Simulation summary

compound	case	theory	remark	average ion-clamped dielectric constant ε_∞
monoclinic (P21/c) Hf0.5Zr0.5O2 with N on 1.56% of the anion sites and F on 1.56% of the anion sites	cell and ions relaxed to zero stress, single Hf16Zr16O62NF SQS cell	r2SCAN+rVV10	not checked against measurements	4.75
polar orthorhombic (Pca21) HfO2 with La on 6.25% of the cation sites, Si on 3.12% of the cation sites and compensating vacancies on 1.56% of the O sites	stress-free, one quasi-random Hf29La2SiO63 cell	HSE06	not checked against measurements; a more distorted form of the stress-free polar phase is lower	4.32
Al–Ge co-doped polar o-phase Hf0.5Zr0.5O2 (Pca2_1) with Al on 12.5% and Ge on 6.25% of cation sites, compensated by vacancies on 3.12% of O sites	cell and ions relaxed to zero stress, single Hf13Zr13Al4Ge2O62 SQS cell	GGA-PBEsol	not checked against measurements; the polar phase is strongly distorted	5.00
Gd–Ti co-doped polar o-phase ZrO2 (Pca2_1) with Gd on 12.5% and Ti on 6.25% of cation sites, compensated by vacancies on 3.12% of O sites	cell and ions relaxed to zero stress, single Zr26Gd4Ti2O62 SQS cell	r2SCAN+rVV10	not checked against measurements; the polar phase is strongly distorted	4.99
tetragonal (P42/nmc) Hf0.5Zr0.5O2 with Ga on 12.5% of the cation sites and Nb on 12.5% of the cation sites	stress-free, one quasi-random Hf12Zr12Ga4Nb4O64 cell	GGA-PBEsol	not checked against measurements; the tetragonal cell is distorted, and is tetragonal only on average	5.43
tetragonal (P42/nmc) phase of Hf0.5Zr0.5O2 doped with Ca on 6.25% of cation sites, with 3.12% of the O sites vacant for charge compensation	epitaxially strained to the (001) plane of the polar phase at +2% biaxial strain, in its own lowest-energy orientation, single Hf15Zr15Ca2O62 SQS	r2SCAN+rVV10	not checked against measurements; the tetragonal cell is distorted, and is tetragonal only on average	4.73
tetragonal (P42/nmc) phase of ZrO2 doped with Er on 6.25% of cation sites, with 1.56% of the O sites vacant for charge compensation	epitaxially strained to the (111) plane of the polar phase at -2% biaxial strain, in its own lowest-energy orientation, single Zr30Er2O63 SQS	LDA	not checked against measurements	5.53
tetragonal (P42/nmc) HfO2 with Lu on 6.25% of the cation sites and Ta on 6.25% of the cation sites	stress-free, one quasi-random Hf28Lu2Ta2O64 cell	r²SCAN	not checked against measurements; the tetragonal cell is distorted, and is tetragonal only on average	4.73
yttrium and gadolinium co-doped monoclinic Hf0.5Zr0.5O2 (P21/c) on 6.25% and 6.25% of cation sites respectively, with 3.12% of O sites vacant for charge compensation	cell and ions relaxed to zero stress, single Hf14Zr14Y2Gd2O62 SQS cell	r²SCAN	not checked against measurements	4.57
tetragonal (P42/nmc) Hf0.5Zr0.5O2 with Ti on 6.25% of the cation sites	clamped to the polar phase's (001) plane at -3% biaxial strain, in its own lowest orientation, one quasi-random Hf15Zr15Ti2O64 cell	r2SCAN+rVV10	not checked against measurements; the tetragonal cell is distorted, and is tetragonal only on average	4.97
carbon-doped Hf0.5Zr0.5O2 in the polar Pca2_1 phase, C on 3.12% of cation sites	cell and ions relaxed to zero stress, single Zr16Hf15CO64 SQS cell	r2SCAN+rVV10	not checked against measurements	4.82
tetragonal (P42/nmc) phase of Hf0.5Zr0.5O2 doped with Ba on 3.12% of cation sites, with 1.56% of the O sites vacant for charge compensation	epitaxially strained to the (001) plane of the polar phase at 0% biaxial strain, in its own lowest-energy orientation, single Zr16Hf15BaO63 SQS	r2SCAN+rVV10	not checked against measurements; the tetragonal cell is distorted, and is tetragonal only on average	4.87